{"formula": "V4CrCo", "sg": "P4/mmm", "xc": "r²SCAN", "wavelength (dip in reflectance) [nm]": 490, "reflectance (dip in reflectance) [%]": 56}
{"formula": "Cu1 Ni1 Zn5", "sg": "P4/mmm", "xc": "r²SCAN", "wavelength (dip in reflectance) [nm]": 520, "reflectance (dip in reflectance) [%]": 54}
{"formula": "Cu1 Lu1 Rb1 Se3", "sg": "Cmcm", "xc": "r²SCAN+rVV10", "wavelength (dip in reflectance) [nm]": 660, "reflectance (dip in reflectance) [%]": 11}
{"formula": "Al2 Ga2 Zn3", "sg": "P-1", "xc": "r²SCAN", "wavelength (dip in reflectance) [nm]": 570, "reflectance (dip in reflectance) [%]": 77}
{"formula": "ordered Zr0.25Ti0.75Fe", "sg": "P4/mmm", "xc": "r²SCAN", "wavelength (dip in reflectance) [nm]": 500, "reflectance (dip in reflectance) [%]": 47}
{"formula": "Sr3Ga4Si2", "sg": "C2/m", "xc": "r²SCAN", "wavelength (dip in reflectance) [nm]": 440, "reflectance (dip in reflectance) [%]": 41}
{"formula": "Ir1 Mg1 Sc2", "sg": "P4/mmm", "xc": "r²SCAN", "wavelength (dip in reflectance) [nm]": 420, "reflectance (dip in reflectance) [%]": 35}
{"formula": "Mo1 Ru1 V2", "sg": "Fm-3m", "xc": "r²SCAN", "wavelength (dip in reflectance) [nm]": 660, "reflectance (dip in reflectance) [%]": 60}
{"formula": "Ir1 Nb3 Te6", "sg": "P6322", "xc": "r²SCAN", "wavelength (dip in reflectance) [nm]": 610, "reflectance (dip in reflectance) [%]": 39}
{"formula": "Ag3Zn", "sg": "I4/mmm", "xc": "r²SCAN", "wavelength (dip in reflectance) [nm]": 450, "reflectance (dip in reflectance) [%]": 56}
{"formula": "Au4 In4 Sr3", "sg": "Immm", "xc": "r²SCAN", "wavelength (dip in reflectance) [nm]": 530, "reflectance (dip in reflectance) [%]": 51}
{"formula": "Bi2 Ca1 Ir1", "sg": "P4/nmm", "xc": "r²SCAN+rVV10", "wavelength (dip in reflectance) [nm]": 430, "reflectance (dip in reflectance) [%]": 41}
{"formula": "Ti2MoIr", "sg": "Fm-3m", "xc": "r²SCAN", "wavelength (dip in reflectance) [nm]": 460, "reflectance (dip in reflectance) [%]": 57}
{"formula": "Cu1 Ru3 Zr4", "sg": "Pmmm", "xc": "r²SCAN", "wavelength (dip in reflectance) [nm]": 450, "reflectance (dip in reflectance) [%]": 46}
{"formula": "SrZn2Si2", "sg": "P4/nmm", "xc": "r²SCAN", "wavelength (dip in reflectance) [nm]": 750, "reflectance (dip in reflectance) [%]": 39}
{"formula": "Cu2 Ge1 La1 P1", "sg": "P4/nmm", "xc": "r²SCAN", "wavelength (dip in reflectance) [nm]": 660, "reflectance (dip in reflectance) [%]": 46}